LAK on r2SCAN geometries run on non-crystalline In–Ga–Zn oxide with [In]:[Ga]:[Zn] = 1:1:4, Zn atom (neighbours O at 1.93, 1.94 and 2.05 Å; H at 1.86 Å; nearest metal Zn at 2.91 Å; 1.86 Å from the defect) at an O vacancy holding one H (charge +1; as H on metal; the missing O was bonded to 2 In and 2 Zn; nearest metals In at 1.9 Å, Zn at 2.0 Å, Zn at 2.2 Å, In at 3.0 Å and Ga at 3.0 Å) (remark: such values missed their lab check; a learned potential made the glass) finished: quadrupole coupling C_Q of ⁶⁷Zn = 31.1 MHz, field-gradient asymmetry η = 0.28
PBEsol + Landauer transport run on Σ21 (4-21)[11-2] symmetric tilt grain boundary in rock-salt ZrN (remark: the same calculation in r2SCAN missed its lab check on pure metals' clean boundaries) finished: specific resistance = 1.65 fΩ m², mean electron reflection probability = 64.8 %, Landauer conductance per area = 0.3941 ×10¹⁵ S/m²
r2SCAN+rVV10 run on InMe3 adsorbed on GaN(10-10), with one OH on each top Ga and one H on each top N, coverage 1.01 per nm², reacted: split into InC2H7O (with OH from the surface, on O) and CH3 (on Ga), 1 In-C bond opened (remark: not checked against measurements; other products may be lower) finished: reactive adsorption energy from the gas (negative if exothermic) = -1.40 eV
PBEsol ΔSCF on r2SCAN+rVV10 geometries run on distorted, bare (100) slab of cubic TaN, C atom (bonded to H, 2 C and Zr; one of 5 alike) of intact adsorbed ZrCp(NMe2)3, coverage 0.65 per nm² (remark: not checked against measurements; the thin slab distorts; the surface is metastable, as it has a lower form; the slab is probably too thin, so it may be 0.4 eV off; the hole is probably overscreened in this small cell; a charge-transfer final state, so the main line may lie higher) finished: core-level C 1s binding-energy shift (relative to C bonded to H, 2 C and Zr in gaseous ZrCp(NMe2)3, after adding the adsorbate-free surface's work function) = -1.05 eV